compound; system; functional; remark; size of the quadrupole coupling C_Q of ²H (mean over the 8 sites where its O is bonded to 2 In and 1 Ga) [MHz]; size of the quadrupole coupling C_Q of ²H (mean over the 4 sites where its O is bonded to 2 In and 1 Zn) [MHz]; size of the quadrupole coupling C_Q of ²H (mean over the 5 sites where its O is bonded to 1 In and 1 Ga) [MHz]
amorphous In-Ga-Zn oxide (In:Ga:Zn = 3:2:1); hydroxyl's H at interstitial H (charge +1); DFT (r2SCAN); "such values missed their lab check, which had only other elements; a learned potential made the glass; some sites include a lasting rearrangement of the glass"; 0.233; 0.244; 0.197